HSE06 gives Y₂In₂BN₅ (R3̄m, no. 166) (remark: doubtful: two programs disagree under PBEsol) a formation energy of -0.1 eV/atom. LDA gives LiZrRuBi (F4̄3m, no. 216) a formation energy of -0.4 eV/atom. HSE06+D3(BJ) gives VSTe (P6̄m2, no. 187) a formation energy of -0.7 eV/atom. LDA gives CdAs₂O₆ (P3̄1m, no. 162) a formation energy of -1.6 eV/atom. LDA gives YScSn₂ (Amm2, no. 38) a formation energy of -0.8 eV/atom. r²SCAN+SOC gives YCu₅Te (P4/mmm, no. 123) a formation energy of 0.1 eV/atom. HSE06 gives Al₃BP₃Sb (Pmm2, no. 25) a formation energy of -0.3 eV/atom. HSE06 predicts that IrSiGe (Pmn2₁, no. 31) has a formation energy of -0.4 eV/atom. r2SCAN predicts that HgMg₂SSe₂ (P3m1, no. 156) has a formation energy of -1.1 eV/atom. r2SCAN predicts that MgHf₃C₄ (Pm3̄m, no. 221) has a formation energy of -0.5 eV/atom. LDA predicts that ordered Sn₀.₁₂₅Ge₀.₁₂₅Si₀.₇₅ (P3m1, no. 156) has a formation energy of 0.1 eV/atom. MACE-MPA-0 (machine-learned potential) gives ScHOSe (P2₁/m, no. 11) a formation energy of -1.9 eV/atom. r²SCAN+D3(BJ) gives BaSrZnGe (R3m, no. 160) (remark: doubtful: it includes the strain energy of another functional's geometry) a formation energy of -0.5 eV/atom. PBEsol gives MgAl2B6 (P6/mmm) a formation energy of -0.1 eV/atom. SevenNet-l3i5 (machine-learned potential) predicts that Fe₈Co₃Ni (C2/m, no. 12) has a formation energy of -0.1 eV/atom. rVV10 predicts that ordered SnSe₁.₇₅S₀.₂₅ (Cm, no. 8) has a formation energy of -0.3 eV/atom. PBEsol predicts that ordered CdSe₀.₅Te₀.₅ (P3m1, no. 156) has a formation energy of -0.5 eV/atom. PET-OMAD-S (machine-learned potential) predicts that TiCuAg (P63/mmc) has a formation energy of 0.0 eV/atom. MACE-MPA-0 (machine-learned potential) predicts that CoPtNiAl₃ (P4mm, no. 99) has a formation energy of -0.7 eV/atom. PBEsol gives Ti₄Ga₃ (P6/mmm, no. 191) a formation energy of -0.5 eV/atom. HSE06 predicts that W₃TaSi₂C₆ (P3m1, no. 156) has a formation energy of 0.4 eV/atom. r²SCAN-L predicts that Ti₃S₂Se₃Te (P3m1, no. 156) (remark: doubtful: it includes the strain energy of another functional's geometry) has a formation energy of -1.2 eV/atom. PBEsol gives Au₂In₂B (Immm, no. 71) a formation energy of 0.3 eV/atom. PET-OMAD-S (machine-learned potential) gives MgCuPdAu (Pmmm, no. 47) a formation energy of -0.4 eV/atom.